Computed values

With GGA-PBEsol, we obtain for zirconium-doped wurtzite Al0.75Sc0.25N (6.25% of the cation sites) with 2.08% compensating cation vacancies (stress-free, one quasi-random Al32Sc12Zr3N48 cell, uniform polarization reversal through the layered hexagonal structure) (remark: the same calculation in r2SCAN+rVV10 missed its lab check; real films switch at far lower fields) an intrinsic E_c from the steepest slope of the path (forward) of 9.4 MV/cm and an E_c,int from the path's maximum slope, backward direction of 8.7 MV/cm.

Calculations on β-Ga2O3 (C2/m) with Hf on 1.67% of the Ga sites (6.3×10²⁰ cm⁻³) (periodic array of neutral dopants, site beside 6 O, at the undoped r2SCAN lattice, no spin-orbit coupling) with LAK on r²SCAN geometries (remark: not checked against measurements) yield a Fermi level relative to the conduction band minimum of 0.808 eV.

With HSE06, we obtain for GaN (wurtzite), Gd content 33.3% of cation sites (stress-free, one quasi-random Ga32Gd16N48 cell) (remark: not checked against measurements) an electromechanical coupling factor kt² of 7.7 %.

With LAK on r²SCAN geometries, we obtain for a Ga atom (neighbours O at 1.83, 1.86, 1.98 and 2.01 Å; nearest metal Ga at 2.77 Å; 1.79 Å from the defect) at an O vacancy (charge +1; the missing O was bonded to 1 In and 2 Ga; nearest metals Ga at 1.8 Å, Ga at 1.8 Å, In at 2.5 Å, Ga at 3.0 Å and Zn at 3.2 Å) in a-InGaZnO (In:Ga:Zn = 1:3:2) (remark: not checked against measurements; a learned potential made the glass; the isotropic part lacks core polarization; this form is never the stable one in HSE06) a ⁶⁹Ga isotropic hyperfine coupling constant of 627 MHz, a principal hyperfine parameter A_ii(⁶⁹Ga), smallest by absolute value of 575 MHz, an intermediate-magnitude ⁶⁹Ga A-tensor principal component of 578 MHz and a largest-magnitude principal value of the ⁶⁹Ga hyperfine tensor of 728 MHz.

With rev-vdW-DF2//r²SCAN+rVV10, we obtain for originally adsorbate-free Si(100) with buckled dimer rows in p(2×2) order, with 8.5 Br nm⁻² added by adsorption (1.18 nm² cell) (remark: a rebuilt layer, which a real surface needn't reach; r2SCAN+rVV10 missed its lab check on level shifts) a change in vacuum level on surface modification, aligned to the potential in the slab interior of 0.46 eV.

With PBEsol on rescaled r²SCAN geometries, we obtain for a freestanding 1.07 nm (0001) film of hexagonal elemental ruthenium (P63/mmc) (5 atomic layers, with 7.9 H atoms/nm² adsorbed in an ordered layer on the top face) (remark: this method missed its lab check on elements' work functions) a work function Φ averaged over both faces of 5.11 eV.

Calculations on a vacancy–vacancy defect pair (Va(In)–Va(O)) in monoclinic indium gallium zinc oxide (P2/m) (with its cations ordered, in its lowest form at each charge) with DD-r²SCAN (remark: not checked against measurements) yield an acceptor level (0/1−) above E_v of 1.77 eV, a shift per unit pressure of the (0/-1) defect level measured from the valence band edge, E_T − E_V of -9 meV/GPa and a d(E_C − E_T)/dp, 0/-1 level of 32 meV/GPa.

With rev-vdW-DF2, we obtain for the reaction CH2N* → HCN* + H* on Rh(111) a length of the breaking C-H bond in the transition state of 1.43 angstrom, an absolute value of the transition-state imaginary frequency, frozen slab of 678 cm^-1, a total net Bader charge of the adsorbed species in the TS geometry of -0.47 e and a zero-point energy contribution to the forward activation barrier of -0.16 eV.

With ωB97M-V//r²SCAN+rVV10, we obtain for HF adsorbed on F-bearing α-quartz SiO2(0001) (9.7 F per nm²) (coverage 0.70 per nm², intact) (remark: not checked against measurements) an adsorption energy, defined as E(adsorbate/surface) − E(surface) − E(free adsorbate) of -0.27 eV.

With r²SCAN+rVV10, we obtain for the band of the skeletal bend at OH bonded to two Sr and Ti (mixed with the skeletal bend at OH bonded to two Sr; 3 modes per cell) on hydroxylated tetragonal SrTiO3(001), SrO-ended, with 3.3 OH that bridge two Sr and 3.3 lattice OH per nm² (1.2 nm² cell) (remark: not checked against measurements; the real surface's full reconstruction is left out; less sure, as it couples to atoms that were held) an out-of-plane IR intensity per cell of 1.1 km/mol.

Calculations on a two-atom system of uncharged He and Au in free space (lowest electronic state found, relative to the separate atoms) with scalar-relativistic Hartree-Fock (remark: not checked against measurements) yield an interatomic potential energy U(r) at r = 1.4 Å of 3.846 eV, an interatomic potential energy U(r) at r = 1.5 Å of 2.730 eV, an interatomic potential energy U(r) at r = 1.6 Å of 2.003 eV, an interatomic potential energy U(r) at r = 1.8 Å of 1.156 eV, an interatomic potential energy U(r) at r = 2 Å of 0.698 eV and an interatomic potential energy U(r) at r = 2.2 Å of 0.426 eV.

Calculations on a copper-for-magnesium substitution in periclase (magnesium monoxide) (charge -1, no free-carrier scattering) with r²SCAN + T-matrix and Boltzmann transport (remark: this method missed its lab check on dopants that give free carriers; the defect's scattering is probably a little low) yield a critical defect concentration for a 10% drop in κ_L at 300 K of 4e+19 per cm³ and a critical defect concentration for a 50% drop in κ_L at 300 K of 6.1e+20 per cm³.

With r²SCAN+rVV10 on r²SCAN geometries, we obtain for Li_i in amorphous Si2N2O (charge +1, Fermi level at mid-gap, mean over cells' lowest sites) (remark: not checked against measurements; a learned potential made the glass; the guest binds to a flaw of the glass in some cells) an E_sol (ref. bulk Li) of -1.57 eV and a formation energy with μ_Li set to the energy of an isolated Li atom of -3.19 eV.

Calculations on a freestanding 0.82 nm (111) film of cubic cobalt disilicide (Fm-3m) (8 atomic layers, both faces Si-terminated and cut 1.53 Å above the next Si layer, 300 K, current along [1-21]) with r²SCAN (remark: not checked against measurements) yield a ballistic Landauer conductance per width of 6.50 G₀/nm, an area-normalized ballistic conductance of 0.616 ×10¹⁵ S/m², a ballistic conductance per area normalized to the bulk value of 0.758 and a ratio of electrical conductivity to that of the bulk for a common constant relaxation time of 0.694.

Calculations on 3.12 cat.% Gd + 3.12 cat.% Ga co-doped tetragonal ZrO2 (P42/nmc) with compensating O vacancies on 1.56% of O sites (stress-free, one quasi-random Zr30GdGaO63 cell) with r²SCAN+rVV10 (remark: not checked against measurements) yield a min(a_pc, b_pc, c_pc) of 5.088 angstrom, an intermediate pseudo-cubic cell parameter of 5.092 angstrom and a pseudocubic long-axis length of 5.190 angstrom.

Calculations on N2H4 adsorbed on bare monoclinic ZrO2(-111) (coverage 0.75 per nm², intact) with rev-vdW-DF2//r²SCAN+rVV10 yield an adsorption energy, defined as E(adsorbate/surface) − E(surface) − E(free adsorbate) of -1.78 eV.

Calculations on the reaction Ti(Cp)* + H* → Ti* + CpH* on Si-terminated C54-TiSi2(111) with harmonic transition-state theory on rev-vdW-DF2 (remark: this method missed its lab check on barriers; only an estimate, as no saddle converged) yield a log10(k_f/s⁻¹) at 200 °C, per site at unit coverages of -14.6, a log10(k_f/s⁻¹) at 300 °C, per site at unit coverages of -9.6, a log10(k_f/s⁻¹) at 400 °C, per site at unit coverages of -6.2 and a common logarithm of the rate constant of the back reaction in s⁻¹ per site, at 300 °C and unit coverages of 10.7.

Calculations on L21 LuAu2In (r2SCAN structure) with PBEsol + Boltzmann transport with a constant relaxation time (remark: the same calculation in r2SCAN missed its lab check on Hall coefficients for a constant mean free path; the mean Hall coefficient's sign depends on the scattering that is assumed) yield an ordinary low-field Hall coefficient R_H at 295 K (negative for electrons) of -0.082 ×10⁻¹⁰ m³/C.

With LDA, we obtain for polar orthorhombic ZrO2 (space group 29) with cation-site Sc at 12.5% and compensating O vacancies on 3.12% of the O sublattice (stress-free, one quasi-random Zr28Sc4O62 cell, single domain, axis 1 the long one and 3 along the polarization as counted from fluorite) (remark: not checked against measurements; the polar phase is strongly distorted) a piezoelectric modulus e31 of 3.92 C m⁻², a piezoelectric modulus e32 of -1.09 C m⁻², a piezoelectric modulus e15 of 0.40 C m⁻² and a piezoelectric modulus e24 of 1.24 C m⁻².

Calculations on one Re atom on free-standing monolayer 1T-SnS2 with two S vacancies, one in each face and as close as they can be with HSE06+rVV10 on r²SCAN+rVV10 geometries (remark: not checked against measurements; the top is a crossing of two electronic states) yield an E_b for penetration through the sheet, from the landing site of 2.21 eV.

Calculations on HCl on W(110) with one threefold-hollow O per two surface W atoms in a (2×1) arrangement (coverage 0.88 per nm², reacted: split into Cl (on W) and H (on W), 1 Cl-H bond opened) with r²SCAN+rVV10 (remark: not checked against measurements; other products may be lower) yield a reactive chemisorption energy, gas-phase reference (negative = exothermic) of -2.22 eV.

With scalar-relativistic PBE0, we obtain for a two-atom system of uncharged Ca and Pd in free space (lowest electronic state found, spin-unrestricted) (remark: unlike r2SCAN's) a net unpaired electron count at an internuclear distance of 0.4 Å of 2 and a net unpaired electron count at an internuclear distance of 0.45 Å of 2.

Calculations on the reaction Y-O + H2O → Y-OH + H-O of one molecule with one Y-O bond in Y2Si2O7 (amorphous) (at one 2.19 Å bond picked as typical, with the attacked Y bonded to 7 O, and the leaving O to 1 Si and 2 Y at angles of 108° and 141° to the bond, at the transition state) with r²SCAN+rVV10 (remark: a learned potential made the glass; other bonds change too; the attacked bond doesn't fully break) yield a magnitude of the imaginary frequency with all other glass atoms fixed of 426 cm^-1, a d(Y–O) between the attacked and leaving atoms of 2.32 angstrom, a d(Y–O) between the attacked atom and the O from the molecule of 2.70 angstrom, a r(O_mol···H_transferred) of 1.33 angstrom and a leaving O–transferred H separation of 1.11 angstrom.

Calculations on oxygen vacancy in TiN(001)/m-HfO2(010)/TiN(001) stack with 7.5 extra O atoms per nm² (1.6 Å from the electrode's outer plane at interface 1, at a site bonded to 1 Hf + 1 Ti, 9.4×10¹³ per cm²) with LAK (remark: one site in one model; only metastable here; not checked against measurements) yield an E_f at the electrode's E_F (O2 molecule reference) of 3.95 eV, a scavenging energy of this site's O into the electrode onto an inner N site, the displaced N moving towards or into the interface (negative if favorable) of 3.37 eV, a scavenging energy for moving this site's O into an existing N vacancy in the electrode (negative = favourable) of -1.24 eV and an energy to move O from this site to the nearer interface (negative if favorable) of 1.69 eV.

With r²SCAN+rVV10, we obtain for a shorted capacitor of polar (Pca21) Hf0.5Zr0.5O2 (111) between Pd(111) electrodes (6 cation planes thick, ordered alloy, fcc Pd strained to fit the film, abrupt single-domain model, polarization counted from cubic fluorite, at the interface that the polarization points away from) (remark: not checked against measurements) a surface density of contacts between the film's O and the electrode's Pd of 6.6 per nm², a d_min(O_film–Pd_electrode) of 1.99 angstrom, an interatomic distance averaged over O(film)···Pd(electrode) contacts of 2.10 angstrom, a surface density of contacts between the film's Hf and the electrode's Pd of 15.5 per nm², a d_min(Hf_film–Pd_electrode) of 3.02 angstrom and an interatomic distance averaged over Hf(film)···Pd(electrode) contacts of 3.45 angstrom.

Calculations on the reaction in water of the HF2⁻ anion with the silicon nitride model compound Si(OH)2F-NHSiH3 to break the Si–N bond (3 further explicit waters, etchant at 1 mol/L, associative path) with ωB97M-V/SMD//B3LYP-D4 (remark: this method missed its lab check; ωB97M-V's Si-N barriers are far below those from measured etch rates) yield a Gibbs free energy of activation ΔG‡ at 25 °C for the greatest climb from the reactants or any previously reached minimum of 35.9 kJ mol⁻¹, a log₁₀(k_TST/s⁻¹) per bond (25 °C, [etchant] = 1 M) of 6.5 and a common logarithm of the per-bond second-order rate constant k_2 in L mol⁻¹ s⁻¹ (Eyring theory, 25 °C, infinite dilution) of 6.5.

Calculations on SiMe3(NMe2) adsorbed on hydroxylated monoclinic HfO2(-111), with 2.3 terminal OH, 2.3 bridging OH and 2.3 H2O per nm² (coverage 0.76 per nm², intact) with rev-vdW-DF2//r²SCAN+rVV10 (remark: not checked against measurements) yield an adsorption energy, defined as E(adsorbate/surface) − E(surface) − E(free adsorbate) of -0.66 eV.

With r²SCAN+rVV10, we obtain for Mo single atom + V_S(top) in free-standing 1T-ZrS2 monolayer (where it lands from below) (remark: this method missed its lab check) a height above the mid-plane of the sheet of -1.92 angstrom.

With transition-state theory on r²SCAN+rVV10, we obtain for the reaction BuCN → C5H8N* + H* (by C-H scission; BuCN = pentanenitrile) on clean Mo(110) (1.12 nm² cell, gas at 10 Pa) (remark: this method missed its lab check on sticking probabilities) an activation energy for reaction out of the adsorbed state from the Arrhenius equation at 250 °C of 0.64 eV, a lg(A/s⁻¹) for the forward reaction of the adsorbed reactant, T = 250 °C of 12.2, a log10 k_fwd (k_fwd in s⁻¹, adsorbed reactant) at 250 °C of 6.0, a log10 of the rate constant of the reverse reaction in s⁻¹ at 250 °C of 3.9 and a log10 of the probability of reaction per gas-surface collision at 250 °C of 0.0.

Calculations on a titanium-for-gallium substitution in monoclinic GaAl7N8 (Cm) (an ordered alloy) with HSE06 (remark: this method missed its lab check) yield a max. stable charge state q of 1 e and a lowest value of q among the stable charge states of -1 e.

With ωB97M-V//PBE0-D3(BJ), we obtain for the gas-phase reaction TiCl3(OEt) → TiHCl3 + MeCHO (remark: not checked against measurements; the saddle lies below the separated products) an enthalpy of activation, ΔH‡, at T = 298 K for one step of 220.5 kJ mol⁻¹, a one-step Gibbs energy of the transition state relative to the reactants at 298 K and 1 bar of 222 kJ mol⁻¹, a one-step Gibbs energy of the transition state relative to the reactants at 500 K and 1 bar of 221 kJ mol⁻¹ and a one-step Gibbs energy of the transition state relative to the reactants at 700 K and 1 bar of 220 kJ mol⁻¹.

Calculations on the abstraction reaction RuCl2(CO)3 + H → RuCl(CO)3 + HCl in the gas phase with CCSD(T)//ωB97X-D3(BJ) (remark: the same calculation in ωB97M-V missed its lab check on transition metals' reaction enthalpies) yield an enthalpy of reaction at 298 K of -137.1 kJ mol⁻¹.